A fluorine interstitial (Fᵢ) in β-gallium(III) oxide was studied in DD-RSH-CAM (remark: the guest may have taken a host atom's site), where its distance from the F atom to its nearest neighbour, Ga (charge +3) equals 1.94 Å, its distance from the F atom to its nearest neighbour, Ga (charge +2) equals 1.92 Å and its distance from the F atom to its nearest neighbour, Ga (charge +1) equals 1.94 Å.